crystal & symmetry & method & remark & volume per atom [Å³ per atom] \\
\hline
MgZn$_2$O$_3$ (magnesium zinc oxide) & #69 & PBEsol & doubtful: it relaxed to a cell whose proportions differ from the given one's by over 8% & 9.6 \\
SrRhCoSn$_2$ intermetallic & #129 & PBEsol & - & 20.6 \\
Ta$_3$Nb$_3$Mo$_2$ intermetallic & #166 & r²SCAN & - & 17.3 \\
TiNbNi$_2$Si$_4$ (titanium niobium nickel silicide) & #99 & r²SCAN & - & 13.5 \\
KRuOCl$_4$ & #12 & rev-vdW-DF2 & doubtful: it relaxed to a cell whose proportions differ from the given one's by over 8% & 21.6 \\
Hg$_4$Se$_3$S & #8 & PBEsol & - & 28.0 \\
FeRuCo$_4$Ga$_8$ intermetallic & #123 & r²SCAN & doubtful & 13.5 \\
MnCrPt$_6$ intermetallic & #123 & LDA & - & 14.1 \\